Simulation summary

magnesium-doped GaSb (F-43m) with a dopant concentration of 2.7×10²⁰ atoms/cm³ (1.56% of the gallium replaced), periodic dopant array, charge state q = 0, cell fixed to the undoped r2SCAN+rVV10 lattice, no SOC
functional: LAK on r²SCAN geometries
remark: the same calculation in HSE06 missed its lab check
calculated bandgap shift of the undoped host with the same number of holes and a uniform compensating background: -0.003 eV
optical band gap widening (undoped host, same hole concentration, jellium background): 0.317 eV
hole optical mass in the jellium-doped pure host at equal carrier density: 0.311 mₑ
bare plasma energy of the undoped host with the same number of holes in jellium: 1.10 eV

the aqueous cleavage of the Si-N bond of Si(NH2)(OH)2-NHSiH3 (a cluster model of silicon nitride) by H3PO4 with H3O⁺, 3 further explicit waters, etchant at 1 mol/L, its parts already together, associative path
functional: ωB97M-V/SMD//B3LYP-D4
remark: this method missed its lab check
electronic energy of the product complex relative to the isolated reactants: -158.1 kJ mol⁻¹

Ir(111), with a quarter layer of O in fcc hollows (2×2), N atom (in C4H11NSi; bonded to 2 C and Si, and to Ir of the surface) of reacted SiH3(NEt2) (split into C4H11NSi (on Ir and O), OH (with O from the slab, with no bond to the surface) and H (on Ir)), coverage 0.98 per nm²
functional: PBEsol ΔSCF on r²SCAN+rVV10 geometries
remark: its lab check passed, but had no case like this; other products may be lower
N 1s binding energy (referenced to the Fermi level, calibrated to one measured line): 398.60 eV

Cl-covered Si₀.₅Ge₀.₅(100)(2×1) (two Cl per dimer, one on each atom), one impact of a neutral 15 eV Ar atom, incident along the surface normal, on a trajectory passing 0.53 Å from the Cl atom 2.0 Å above the top and 1.22 Å from the Ge atom at the top, substrate at 0 K, depth measured down from the topmost host atom, negative above it
functional: r²SCAN molecular dynamics
remark: one trajectory, not a mean
depth of the impinging particle after 60.1 fs of simulation time: -3.29 Å
depth of the impinging particle after 74.8 fs of simulation time: -3.47 Å
depth of the impinging particle after 92.8 fs of simulation time: -3.79 Å
depth of the impinging particle after 107.8 fs of simulation time: -4.14 Å
depth of the impinging particle after 137.8 fs of simulation time: -4.93 Å
depth of the impinging particle after 152.8 fs of simulation time: -5.33 Å

O3≡Si• dangling bond near the SiO₂/Si(001) interface, 3.1 Å into the amorphous SiO2 from interface 1, total charge 0, reaction: Si• + HF → Si-F + H
functional: HSE
remark: one path at one site in one model; not checked against measurements
barrier for the forward reaction: 0.94 eV

amorphous In-Ga-Zn oxide (In:Ga:Zn = 2:3:1), O atom (neighbours Zn at 2.01 Å (which has 5 O), In at 2.15 Å (6 O), In at 2.22 Å (4 O), In at 2.28 Å (6 O); 3.53 Å from the defect) at an O vacancy holding one H (charge 0; as H on metal; the missing O was bonded to 1 In, 1 Ga and 1 Zn; nearest metals Ga at 1.9 Å, Zn at 2.0 Å, In at 2.1 Å, In at 3.2 Å and In at 3.2 Å)
functional: LAK on r²SCAN geometries
remark: a learned potential made the glass; it may ionize in a larger cell; this form is never the stable one in HSE06
local s spin magnetization inside the PAW sphere: 0.011 electrons
n_p↑ − n_p↓ within the atomic PAW sphere: 0.060 electrons

a shorted capacitor of polar (Pca21) Hf0.5Zr0.5O2 (001) between W(110) electrodes, 8 cation planes thick, ordered alloy, bcc W strained to fit the film, abrupt single-domain model, polarization counted from cubic fluorite, with 1/2 O added for each outermost cation at its top interface
functional: RPBE on r²SCAN+rVV10 geometries
remark: not checked against measurements; such voltages were far off in lab checks, mostly with the wrong sign
built-in voltage V_bi (top minus bottom electron barrier, D = 0): -0.20 V

reaction OH* → H* + O* on Si-terminated tetragonal MoSi₂(112) precovered with 7.3 O per nm², 1.24 nm² of surface per periodic cell
functional: optB88-vdW//rev-vdW-DF2
remark: not checked against measurements; the surface itself rearranges; the layer rearranges into a lower form than its reference; the layer has a lower arrangement that the search missed; may include a further rebuilding of the surface; the products may have a lower form, or attract
energy change of the surface reaction, each species adsorbed on its own: -0.65 eV

Mo (Im-3m), dissolved La
functional: r²SCAN
remark: this method missed its lab check on differences between solutes
equilibrium vacancy-mechanism diffusion activation energy Q, measured from its lowest-energy site: 4.03 eV

reaction Ru(CH2CHCHCH2)(PhEt)* → Ru(CH2CHCHCH)(PhEt)* + H* on Ru(0001) precovered with 7.5 O per nm², 1.59 nm² cell, PhEt: ethylbenzene
functional: harmonic transition-state theory on optB88-vdW//rev-vdW-DF2
remark: the same calculation in rev-vdW-DF2 missed its lab check on clean surfaces' barriers; the barrier may be far too high, as the path may not begin at the reactant's lowest pose; may be too fast, as any rise to the separated fragments isn't counted
log10 γ (reaction probability per gas-phase collision with the surface, no blocking by the layer, 300 °C): 0.0

aqueous Si-Ge scission with HF as the etching species (SiH(GeH₃)F-GeH₃ cluster for SiGe), 3 extra explicit H2O, [etchant] = 1 M, associative pathway
functional: PBE0-D3(BJ)/SMD//B3LYP-D4
remark: this method missed its lab check; ωB97M-V's barriers for Ge and SiGe are far above those from measured etch rates
effective activation Gibbs energy at 25 °C (maximum rise above the lowest preceding minimum, reactants included): 75.9 kJ mol⁻¹
log10(k_Eyring/s⁻¹) per bond at 25 °C with 1 mol/L etchant: -0.5

SiO₂/Si₀.₅Ge₀.₅(001) strained to Si, O atom (bonded to 3 Si at 1.76 to 1.87 Å; 2.6 Å from the defect's centre; 1.6 Å into the Si0.5Ge0.5 from the interface) at interstitial H (charge +1; 0.4 Å into the amorphous SiO2 from the interface) in a stack
functional: HSE
remark: one small model of the interface; the alloy is an ordered stand-in; includes a wider rearrangement of the stack
ground-state IAO charge of O: -0.79 e

otherwise clean InAs(110) surface, reaction Ga(CH3)2* → GaCH3* + CH3* (decomposition of an adsorbed fragment; the group's CH3 moves to a surface In atom that is bonded to its site, and its Ga atom bonds to a surface As atom that is two bonds from its site) at two bonded surface atoms (In-CH3 and As-Ga(CH3)2), cell cross-section 1.57 nm² parallel to the surface
functional: transition-state theory on HSE06-D3(BJ)//r²SCAN+rVV10
remark: r2SCAN+rVV10 missed its lab check on barriers
common logarithm of the reaction rate constant over the barrier (s⁻¹) at T = 400 °C: 5.0
common logarithm of the reaction rate constant over the barrier (s⁻¹) at T = 550 °C: 6.4
common logarithm of the reaction rate constant over the barrier (s⁻¹) at T = 700 °C: 7.4

monoclinic HfO2(010) between W(110) electrodes with 5.6 more O per nm², O atom (bonded to 1 W at 2.10 Å and 2 Hf at 2.13 to 2.17 Å; 2.5 Å from the defect's centre; 2.2 Å into the monoclinic HfO2(010) from the electrode's outer plane) at an O vacancy (3.9 Å into the monoclinic HfO2(010) from the electrode's outer plane) in a stack
functional: r²SCAN ΔSCF
remark: atoms' shifts narrowly missed their lab check; one small model of the interface; includes a wider rearrangement of the stack
change in the same atom's O 1s binding energy on introducing the defect: -0.85 eV

reaction of BCl(NH₂)₂ with NH₃ to form B(NH₂)₃ and HCl in the gas phase
functional: transition-state theory with Eckart tunneling on PW6B95-D3(BJ)//ωB97X-D3(BJ)
remark: the same calculation in ωB97M-V missed its lab check on rates
base-10 logarithm of the limiting high-pressure rate constant k_∞ in cm³ molecule⁻¹ s⁻¹ at 100 °C: -20.2
base-10 logarithm of the limiting high-pressure rate constant k_∞ in cm³ molecule⁻¹ s⁻¹ at 200 °C: -18.8
base-10 logarithm of the limiting high-pressure rate constant k_∞ in cm³ molecule⁻¹ s⁻¹ at 300 °C: -17.8
base-10 logarithm of the limiting high-pressure rate constant k_∞ in cm³ molecule⁻¹ s⁻¹ at 400 °C: -17.1

cleavage by aqueous HF of the Hf–N bond in a HfF₃-NHHf(OH)₃ cluster modeling the oxidized surface of hafnium nitride, 3 additional explicit water molecules, 1 M etchant, pathway in which the metal first binds the incoming group
functional: r²SCAN-D4/SMD//B3LYP-D4
remark: this method missed its lab check; the metal has fewer neighbors than in many solids, so may react far more easily than its film; the metal may hold too few waters; ωB97M-V's barriers on metals are below measured ones; forms with a further bridge, which can be much lower, were left out
effective activation Gibbs energy at 25 °C (maximum rise above the lowest preceding minimum, reactants included): 64.4 kJ mol⁻¹
log10(k_Eyring/s⁻¹) per bond at 25 °C with 1 mol/L etchant: 1.5